First-principles data

At the r2SCAN level, Rb3Pd9Ge4Si2 [Imma, orthorhombic] shows a theoretical density of 7.55 g cm⁻³, an energy relative to competing phases of 43 meV atom⁻¹, a cohesive energy (E_coh) of 4.02 eV atom⁻¹ and a density of states at the Fermi level of 0.16 per eV per atom. According to LAK, Mg10Zn11Al2Si21P44 [C2, monoclinic] has a theoretical density of 2.76 g cm⁻³ and an energy relative to competing phases of 23 meV atom⁻¹. At the r2SCAN level, silver nickel oxide (AgNi2O4) [P2/m, monoclinic] shows a theoretical density of 5.83 g cm⁻³, an energy relative to competing phases of -6 meV atom⁻¹, a cohesive energy (E_coh) of 4.21 eV atom⁻¹ and a density of states at the Fermi level of 0.07 per eV per atom. At the r2SCAN level, barium iridium oxide (Ba4Ir3O12) [R-3m, rhombohedral] shows a theoretical density of 7.61 g cm⁻³, an energy relative to competing phases of 42 meV atom⁻¹ and a cohesive energy (E_coh) of 5.20 eV atom⁻¹. According to r2SCAN, Sc5Re2O12 [C2/m] has a theoretical density of 6.08 g cm⁻³, an energy relative to competing phases of 39 meV atom⁻¹ and a cohesive energy (E_coh) of 6.72 eV atom⁻¹. According to r2SCAN, Mn2MoN3 [P63/mmc] has a theoretical density of 7.04 g cm⁻³, an energy relative to competing phases of 18 meV atom⁻¹, a cohesive energy (E_coh) of 5.02 eV atom⁻¹ and a density of states at the Fermi level of 0.28 per eV per atom. At the r2SCAN level, Ti8C2N5 [P41212] shows a theoretical density of 5.11 g cm⁻³, an energy relative to competing phases of 8 meV atom⁻¹, a cohesive energy (E_coh) of 6.77 eV atom⁻¹ and a density of states at the Fermi level of 0.30 per eV per atom. According to r2SCAN+rVV10, copper telluride (CuTe) [P3m1, trigonal] has a theoretical density of 6.80 g cm⁻³, a cohesive energy (E_coh) of 3.34 eV atom⁻¹ and a density of states at the Fermi level of 0.665 per eV per atom. In the lab, CuTe (Pmmn) shows a cohesive energy of 578 kJ/mol (heats of formation). In the lab, CuTe (orthorhombic, Pmmn) shows a density of 7.09 g/cm³ (298 K).